Simulation summary

With r2SCAN, we obtain for ZnAl2 (space group P-3m1) (-3% biaxial strain in the (0001) plane, other dimensions held) (remark: doubtful: the k-mesh, or the interpolation on it, may be too coarse) a min. optical phonon freq. at Γ (imag. as negative) of 104.1 cm⁻¹.

With PBE, we obtain for monoclinic MnMgOTe (space group Pm) a density of states within about 0.4 eV of the Fermi energy of 0.375 states/eV per atom, a spin polarization around the Fermi energy of 1.18 % and a largest local magnetic moment (spin contribution) of 3.796 μ_B.

With optB86b-vdW, we obtain for orthorhombic Mn$_{2}$NiPd intermetallic (space group Pmmm) (lattice parameters set to Mn$_{2}$PtPd values) a magnetization M of 0.00 μB/atom.

With MACE-MPA-0+D3(BJ) (machine-learned potential), we obtain for trigonal ZnHg$_{2}$STe$_{2}$ (space group P3m1) a bulk modulus B$_{0}$ of 41 GPa.

With PBE, we obtain for Li2TiF6 (space group P42/mnm) (-1.5% uniaxial strain along [100], other dimensions held) a calculated minimum vertical band gap of 4.517 eV.

Calculations on trigonal AgCu$_{2}$Al intermetallic (space group P3m1) with PBEsol yield a lattice parameter a of 4.230 Å, a lattice parameter c of 10.47 Å, a crystal density of 8.045 g cm⁻³, an average nearest-neighbor distance of 2.520 Å, a minimum distance from Ag to its nearest neighbors of 2.581 Å and a largest Ag–ligand distance in the first coordination shell of 3.137 Å.

Calculations on B2 FeCo (space group Pm$\bar{3}$m) (at 1.5 GPa) with PBEsol yield a magnetization M of 2.25 μB/atom. In the lab, FeCo (CsCl type (B2), Pm-3m) at ambient pressure shows a saturation moment per atom of 2.35 μB (atomically ordered).

With PBEsol, we obtain for monoclinic Ni$_{3}$Cu$_{5}$ intermetallic (space group Cm) (+0.75% (001) biaxial strain) a volume per atom of 11.1 Å3/atom.